Simulation summary

At the RPBE//rev-vdW-DF2 level, the surface reaction RuO3(OH)_ads → RuO4_ads + H_ads on single-crystal Ru(10-15) (remark: this method puts whole depositions too far uphill) shows a ΔE_rxn (species adsorbed separately) of -0.10 eV.

At the r2SCAN+rVV10 level, the reaction Al (second layer) + Si (top layer) → Al (top layer) + Si (second layer) (direct exchange between the top two layers; the two bonded atoms swap places directly, with no adatom or vacancy to help) on clean Si(001)-2×1, strained by +3.0% in its plane (2.51 nm² cell) (remark: not checked against measurements; a bare dimer is flat rather than buckled in some state; on this stretched face a flat dimer may be lower) shows an energy of the products relative to the reactants of -0.53 eV.